Computed values

With HISS, we obtain for a Sr-for-Hf substitution (Sr<sub>Hf</sub>) in monoclinic HfO<sub>2</sub> (#14) (net magnetization 0 μB (q = 0), 1 μB (q = -1), metastable geometry for q = 0) (remark: one charge is never the lowest (negative U); the host also self-traps holes; such values missed their lab check) a vertical hole photoionization energy of the defect in charge state 0 of 6.46 eV.
With r2SCAN+rVV10, we obtain for one Hf adatom on defective free-standing monolayer 1T-PtSe<sub>2</sub> (one Pt vacancy) (adsorption from the upper side, 47 sheet atoms per supercell) a HOMO level, with the atom-side vacuum level as zero of -5.76 eV and a LUMO energy referenced to vacuum at the atom-bearing face of -4.44 eV.
With r²SCAN, we obtain for a Na interstitial (Na<sub>i</sub>) in quartz (SiO<sub>2</sub>) (#154) (net magnetization 1 μB (q = 0), 0 μB (q = -1), metastable geometry for q = -1) (remark: one charge is never the lowest (negative U); from an extrapolated curve; such values missed their lab check) an energy released on relaxing charge state -1 from the equilibrium geometry of charge state 0 to its own of 1.67 eV.
With GGA-PBEsol, we obtain for hexagonal YPt<sub>2</sub>In (#194) (at the r2SCAN equilibrium geometry) a ρλ along the a axis at constant λ of 12.2 ×10⁻¹⁶ Ω m², a ρ₀λ product along c (constant mean free path approximation) of 17.0 ×10⁻¹⁶ Ω m² and a resistivity times electron mean free path (same λ for all states, from the directional mean of the conductivity) of 13.5 ×10⁻¹⁶ Ω m².
With r2SCAN+rVV10//rev-vdW-DF2, we obtain for CH<sub>2</sub>N* on Mo(321) (remark: the same calculation in rev-vdW-DF2 missed its lab check) a formation energy referenced to gas-phase CH<sub>4</sub>, NH<sub>3</sub> and H<sub>2</sub> of -0.32 eV.
Calculations on a F-for-P substitution (F<sub>P</sub>) in cubic AlP with DD-RSH-CAM yield a d<sub>min</sub>(F–Al), q = +2 of 1.91 angstrom, a magnitude of the F displacement from its lattice site for defect charge +2 of 0.81 angstrom, a d<sub>min</sub>(F–Al), q = 0 of 1.85 angstrom and a magnitude of the F displacement from its lattice site for defect charge 0 of 1.22 angstrom.
With scalar-relativistic r2SCAN, we obtain for an isolated F⁰–S⁰ atom pair (energetically most favorable electronic state identified) a highest occupied one-electron energy level at an internuclear separation of 0.35 Å of -4.19 eV, a highest occupied one-electron energy level at an internuclear separation of 0.4 Å of -4.12 eV, a highest occupied one-electron energy level at an internuclear separation of 0.45 Å of -4.09 eV, a highest occupied one-electron energy level at an internuclear separation of 0.5 Å of -4.35 eV, a highest occupied one-electron energy level at an internuclear separation of 0.6 Å of -4.83 eV and a highest occupied one-electron energy level at an internuclear separation of 0.7 Å of -3.75 eV.
Calculations on the reaction HfCl(NH<sub>2</sub>)⁺(g) → Hf(NH<sub>2</sub>)⁺(g) + Cl(g) with ωB97M-V//ωB97X-D3(BJ) (remark: not checked against measurements; spin-contaminated) yield an energy change on dissociation at 0 K of 4.47 eV.
Calculations on CO2 adsorbed on bare W(110) (coverage 0.88 per nm², intact) with vdW-DF2 (remark: the same calculation in r2SCAN+rVV10 missed its lab check; at best metastable, as a reacted form is lower in r2SCAN+rVV10) yield an adsorption energy E<sub>ads</sub> (negative = exothermic) of -0.94 eV.
Calculations on the bond scission of adsorbed CH<sub>2</sub>CO that gives CH<sub>2</sub>* and CO* on the Si-terminated (111) surface of CoSi<sub>2</sub> with harmonic transition-state theory on optB88-vdW//rev-vdW-DF2 (remark: the same calculation in rev-vdW-DF2 missed its lab check on barriers) yield a log10(k<sub>f</sub>/s⁻¹) at 200 °C of 2.8, a log10(k<sub>f</sub>/s⁻¹) at 300 °C of 4.8, a log10(k<sub>f</sub>/s⁻¹) at 400 °C of 6.1, a log10 of the reverse rate coefficient in s⁻¹ per surface site at 300 °C, for unit coverages of the reacting species of 1.9 and a base-10 logarithm of the reactive sticking coefficient at 300 °C of -0.2.
Calculations on an O atom (bonded to 1 Ga and 2 Zn; 3.58 Å from the defect) at an O vacancy holding two H (charge +2; as one H on metal and a hydroxyl; the missing O was bonded to 2 In and 1 Ga; nearest metals Ga at 1.9 Å, In at 2.1 Å, In at 2.2 Å, Ga at 3.2 Å and Ga at 3.2 Å) in amorphous multicomponent oxide with In, Ga and Zn cations in a mole ratio of 1:3:2 with HSE06 on r2SCAN geometries (remark: such values missed their lab check; a learned potential made the glass) yield a C_Q(¹⁷O) of 5.53 MHz.
With r²SCAN, we obtain for one impact of a neutral 35 eV Ar atom on Si(100)-(2×1):Br with one Br per dimer Si atom (incident along the normal, aimed at a point 0.1 Å from the middle of the widest gap between the top atoms, on a line that passes 1.90 Å from Si 1.2 Å below the top and 0.15 Å from Si 2.5 Å below the top, slab at 0 K, at the moment of the greatest force on the projectile) (remark: not checked against measurements; one trajectory, not a mean) a potential energy U, with U = 0 for the slab at rest and the projectile infinitely far away of 18.07 eV.
Calculations on the gas-phase dissociation LaH(NHMe)2 → LaH(NHMe) + NHMe with ωB97M-V//ωB97X-D3(BJ) (remark: not checked against measurements) yield a dissociation energy at 0 K of 3.85 eV.
With r2SCAN+rVV10//rev-vdW-DF2, we obtain for the reaction MoO(OH)* → MoO* + OH* on Si-terminated tetragonal MoSi2(112) (remark: the same calculation in rev-vdW-DF2 missed its lab check) an activation energy from the adsorbed reactant of 0.93 eV.
With r2SCAN+rVV10//rev-vdW-DF2, we obtain for the Ru(0001) surface reaction step Al(CH3)2(s) + RuCl4(s) → Al(CH3)2Cl(s) + RuCl3(s), with (s) denoting an adsorbed surface species (remark: this method puts whole depositions too far uphill) a ΔE of reaction with adsorbates at infinite separation of 0.41 eV.
With HSE06 on r2SCAN geometries, we obtain for an O atom (bonded to 1 In, 1 Ga and 1 Zn; 2.83 Å from the defect) at an O vacancy (charge 0; the missing O was bonded to 2 In and 1 Ga; nearest metals Ga at 1.6 Å, In at 1.7 Å, In at 2.5 Å, In at 3.5 Å and In at 3.5 Å) in amorphous InGaZnO4 (cooled at 270 K/ps) (remark: such values missed their lab check; a learned potential made the glass) a C_Q(¹⁷O) of 5.59 MHz.
Calculations on an O atom (bonded to 3 Hf at 1.99 to 2.15 Å; 2.6 Å from the defect's centre; 4.1 Å into the monoclinic HfO2(010) from the electrode's outer plane) at interstitial N (2.1 Å into the monoclinic HfO2(010) from the electrode's outer plane) in a stack of monoclinic HfO2(010) between TiN(001) electrodes with LAK ΔSCF on r2SCAN geometries (remark: atoms' shifts narrowly missed their lab check; one small model of the interface; the stack has a lower, rebuilt form; includes a wider rearrangement of the stack; atoms move off their sites) yield an O 1s binding energy shift with respect to the same atom without the defect of -0.99 eV.
With r²SCAN, we obtain for a free-standing wire, 0.64 nm across and running along [0001], of hexagonal Os (#194) (10-atom repeat unit) a bond deficit of the ideal cut normalised to the bulk bond count (r<sub>cut</sub> = 3.21 Å) of 40 % and a share of atoms with fewer nearest neighbours than in the bulk (ideal cut) of 100 %.
Calculations on an O atom (neighbours Ga at 1.85 Å (which has 3 O), Ga at 1.85 Å (4 O), Zn at 1.99 Å (4 O); 3.13 Å from the defect) at an O vacancy (charge +1; the missing O was bonded to 1 Ga and 2 Zn; nearest metals Ga at 1.8 Å, Zn at 2.0 Å, Zn at 2.3 Å, Zn at 3.1 Å and Zn at 3.1 Å) in amorphous multicomponent oxide with In, Ga and Zn cations in a mole ratio of 1:1:4 with HSE06 on r2SCAN geometries (remark: not checked against measurements; a learned potential made the glass; this form is never the stable one in HSE06) yield a one-third of the trace of the ¹⁷O hyperfine tensor of -43.9 MHz, a ¹⁷O hyperfine coupling A<sub>xx</sub> (smallest-magnitude principal value) of -33.3 MHz, a principal value of A(¹⁷O) with the second-largest magnitude of -33.6 MHz and a largest-magnitude ¹⁷O A-tensor principal component of -64.8 MHz.
Calculations on a lone P atom on a substrate-free monolayer of hexagonal BN with one vacant B site with rev-vdW-DF2 on r2SCAN+rVV10 geometries (remark: barely checked against measurements) yield an energy required to remove the atom from its most stable site to the free-atom state of 10.77 eV and an energy relative to an adatom on the pristine sheet (at its deepest site) of -10.61 eV.
With PBEsol on HSE06 geometries, we obtain for a Cu-for-Ge substitution (Cu<sub>Ge</sub>) in tetragonal GeO<sub>2</sub> (charge -1, spin 1, about D2h symmetry, nucleus: Cu with 6 O at 1.94 to 1.96 Å, part of the defect and with the most spin) (remark: not checked against measurements) a C<sub>Q</sub>(⁶³Cu) of -7.66 MHz.
With scalar-relativistic LDA, we obtain for an isolated Ni⁰–Sn⁰ atom pair (lowest-energy state found, with respect to the isolated atoms) (remark: not checked against measurements) an interaction energy at a separation of 0.3 Å of 8707.9 eV, an interaction energy at a separation of 0.35 Å of 5855.5 eV, an interaction energy at a separation of 0.4 Å of 4079.7 eV, an interaction energy at a separation of 0.45 Å of 2940.5 eV, an interaction energy at a separation of 0.5 Å of 2105.9 eV and an interaction energy at a separation of 0.6 Å of 1113.0 eV.
With ωB97M-V/SMD//B3LYP-D4, we obtain for the first intermediate in the aqueous cleavage of the Ta-O bond of TaO(OH)2-OTaO(OH)2 (a cluster model of Ta2O5) by HF2⁻ with NH4⁺ (3 further explicit waters, etchant at 1 mol/L, its parts already together, a path on which the metal first binds the new group; at this point: with the bond whole and a new group other than water on the metal) a WBI of the Ta–O bond to the leaving group of 1.02, an intrinsic atomic orbital partial charge on the central tantalum atom of 2.08 e, an IAO charge on the leaving O of -0.80 e and a Wiberg bond order of the new Ta–F bond of 0.61.
With r2SCAN + transition-state theory with r2SCAN vibrations, we obtain for orthorhombic HfSi<sub>2</sub> (#63) (off-stoichiometric, +0.2 at.% Hf) (remark: this method missed its lab check on diffusion in compounds; a lower path may exist) an E<sub>a</sub> of the formula-unit net-transport diffusivity (not tracer) at 300 °C, ∥ b of 3.75 eV, a log10 D<sub>b</sub> of whole formula units (D<sub>b</sub> in cm²/s, net transport along b, not tracer) at 100 °C of -56.5, a log10 D<sub>b</sub> of whole formula units (D<sub>b</sub> in cm²/s, net transport along b, not tracer) at 300 °C of -38.8, a log10 D<sub>b</sub> of whole formula units (D<sub>b</sub> in cm²/s, net transport along b, not tracer) at 400 °C of -33.9, a b-axis D<sub>0</sub> of the net-transport diffusivity of complete formula units, not tracer of 2e-06 cm²/s and a ΔV* of the net-transport diffusivity of whole formula units (not tracer), along b of -1.57 atomic volumes.